Simulation summary

β-Si3N4(0001) with NH2 and NH coverages of 6.0 and 6.0 nm⁻², those unreacted N-H bonds that were held in place (16 per cell) around the step N-H* + Hf(NEtMe)4 → N-Hf(NEtMe)3* + HNEtMe, simulation cell of 1.5 nm² by finite-field PBEsol (remark: not checked against measurements; the product may have lower forms; each bond is taken as a local mode) → total integrated IR intensity of their stretching bands after the step (out-of-plane polarization) 154 km/mol
the aqueous cleavage of the Si-N bond of SiF2-NH in the ring SiF2NH(SiH2NH)3 (a cluster model of silicon nitride) by HF2⁻, 3 further explicit waters, etchant at 1 mol/L, associative path by ωB97M-V/SMD//B3LYP-D4 (remark: this method missed its lab check; the change with temperature is unreliable; ωB97M-V's Si-N barriers are far below those from measured etch rates) → ΔG‡(80 °C, largest rise from reactants or any earlier minimum) 38.4 kJ mol⁻¹, log10 of the reaction rate per bond in 1/s from the Eyring equation at 80 °C with 1 M etchant 7.2
N on O's site near the interface of SiO2 on the polar faces of Al0.25Ga0.75N, 5.5 Å into the amorphous SiO2 from interface 2, the N face, (000-1), of Al0.25Ga0.75N against SiO2, at a site bonded to 2 Si, Fermi level at the VBM of Al0.25Ga0.75N, against N2 molecules and O2 molecules by HISS (remark: one site in one model; not converged with the cell's size; an unsure charge correction; not checked against measurements) → formation energy (q = +3) 0.44 eV
a-In–Ga–Zn–O with cation ratio In:Ga:Zn = 2:3:1, In atom (bonded to 6 O; 2.70 Å from the defect) at interstitial H (charge +1; as a hydroxyl; nearest metals Ga at 2.4 Å, Ga at 2.6 Å, In at 2.7 Å, Ga at 2.8 Å and Ga at 3.0 Å) by HSE06 on r²SCAN geometries (remark: such values missed their lab check, which had only other elements; a learned potential made the glass) → ¹¹⁵In quadrupolar coupling constant C_Q -197 MHz
clean Al(111), Cl atom (bonded to Al of the surface; one of 2 alike) of intact adsorbed Si2Cl6, 0.91 nm⁻² coverage by r²SCAN ΔSCF on r²SCAN+rVV10 geometries (remark: not checked against measurements; partly dissociated, with a bond stretched by over 18%; at best metastable, as a reacted form is lower) → Cl 2p3/2 binding energy shift relative to Cl bonded to Si in gas-phase Si2Cl6 (work function of the adsorbate-free surface added) -3.66 eV, Cl 2p3/2 BE shift, initial-state part (adsorbate-free surface WF added, reference: Cl bonded to Si in gas-phase Si2Cl6) -1.00 eV, electronic relaxation part of the work-function-corrected chlorine 2p3/2 XPS shift vs. Cl attached to Si in Si2Cl6 vapour (Φ of the adsorbate-free surface added) -2.66 eV
clean W(110), C atom (bonded to H and 2 C, and to 2 W of the surface) of intact adsorbed RuCp2, 0.88 nm⁻² coverage by r²SCAN on r²SCAN+rVV10 geometries (remark: partly dissociated, with a bond stretched by over 18%) → ground-state q_Bader(C) -0.40 e, Bader charge on C in the core-hole state, including the charge of the hole -1.16 e, Bader electrons gained by the adsorbate upon core-hole creation (overestimates the charge transfer) 0.85
Si3Ge (P-4m2) with C on 1.56% of the Ge sites (1.9×10²⁰ cm⁻³), ordered alloy, periodic array of neutral dopants, at the undoped r2SCAN lattice, site symmetry -42m by r2SCAN (remark: not checked against measurements) → average C nearest-neighbor distance 2.017 Å, displacement of the C atom from its ideal lattice site 0.00 Å, average bond length of the replaced host atom before doping 2.396 Å
acac(ads) + CH3CH2OH(ads) → Hacac(ads) + CH3CH2O(ads) on Cu(111), Hacac: acetylacetone (enol), acac: acetylacetonate by RPBE//rev-vdW-DF2 (remark: not checked against measurements) → reaction energy relative to isolated adsorbed species, without coadsorbate interactions -0.22 eV